Simulation summary

Crystal & Case & Method & Remark & Ionization energy from the bulk VBM averaged over both surfaces [eV] \\
\hline
a free-standing (110) film of 8 cation layers cut from tetragonal (P42/nmc) Hf0.5Zr0.5O2 & indexed on a 3.6 × 3.6 × 5.2 Å cell, Hf and Zr in alternate planes, bare & one-shot HSE06 on r2SCAN+rVV10 orbitals and geometries & this method missed its lab check; it may have no barrier to the lower form; only metastable; the k-mesh can miss a band edge & 8.70 \\
a free-standing (010) film of 2 cation layers cut from polar orthorhombic (Pca21) HfO2 & polar axis c, bare & HSE06 on r2SCAN+rVV10 geometries & this method missed its lab check; the k-mesh can miss a band edge & 8.28 \\
freestanding ZrO2 membrane with (111) faces and 5 cation layers, derived from the monoclinic P21/c polymorph & with 1 × (O replaced by 2 F) on each face per 49 Å² cell & one-shot HSE06 on r2SCAN+rVV10 orbitals and geometries & this method missed its lab check; the k-mesh can miss a band edge & 8.65 \\